Al3Mn8Hf (P3m1), neutral antisite Hf on the Al sublattice (Hf_Al) (next to 3 Al, 1 Hf and 12 Mn), cell size N_atoms = 36 by r²SCAN (remark: doubtful) -> average outward displacement of the defect's nearest neighbors 0.034 Å, max. displacement of host atoms 0.084 Å